First-principles data

| Formula | Symmetry | Case | Theory | Remark | Result |
|---|---|---|---|---|---|
| tetragonal ClO₂PbY | #107 | - | MVS | - | direction-averaged hole mass mh (harmonic mean) 2.771 mₑ |
| HfWTi2Si4 | Pm | on the lattice of HfZrTi2Si4 | r2SCAN | - | N(E) within ~0.2 eV of EF 0.517 states/eV per atom |
| Sr2NiCu | R3m | - | HSE06 | doubtful | average Fermi velocity 4.526 10⁵ m/s |
| tetragonal Mg₂PbSb₄Si | #82 | -0.8% biaxial strain in the (001) plane | PET-MAD-S 1.6+D3(BJ) (machine-learned potential) | - | V/N 32.4 A^3/atom |